crystal, space group, case, theory, remark, result
rhombohedral BaAu3Si, "R3m, rhombohedral", -, PET-OMAD-S (machine-learned potential), without LO-TO splitting, top optical phonon 303 cm-1
rhombohedral BaCu4As2, "R-3m, rhombohedral", "neutral missing Ba atom (v_Ba), relative to the pure elements, supercell of 28 atoms", MACE-MPA-0 (machine-learned potential), -, defect formation energy 2.24 eV
tetragonal TaW4(1 0 0) slab, "I4/m, tetragonal", 10.7-Å-thick slab, EAM (force field), -, surface energy 2.79 J/m2
tetragonal La2Sc2BiSb, "I4mm, tetragonal", -, PET-OMat-S (machine-learned potential), -, bulk modulus 58 GPa
monoclinic CaZnAs(0 1 0) slab, "C2/m, monoclinic", 6.3-Å-thick slab, r²SCAN+rVV10, -, electron affinity 3.22 eV
PdNi3In6, P3m1, "neutral In vacancy (site 4 of 6), 30-atom cell", r²SCAN+rVV10+SOC, -, density of states within about 0.4 eV of the Fermi level 0.379 states/eV per atom
monoclinic HfTa3V4C8, "Pm, monoclinic", "substitutional W impurity at the vanadium site (W_V) (site 2 of 4), substitution level 1/8", hybrid DFT (HSE06), doubtful: it includes the strain energy of another functional's geometry, substitution energy 1.24 eV
orthorhombic Ti2RuCoSi2, "Pmn21, orthorhombic", -, DFT-PBEsol, -, volume 13.5 Å³/atom